formula, method, shortest adatom–Au bond length at the saddle point of the hop with the lowest activation energy [angstrom], "Δz from the clean surface's topmost atom, at the saddle point of the hop with the lowest activation energy [angstrom]", Bader charge in the transition state (TS) of the easiest hop [e], unsigned Hirshfeld spin moment of the adatom in the transition state for the easiest hop [μ_B]
Os adatom on Au(111), r2SCAN+rVV10, 2.54, 1.74, 0.30, 3.00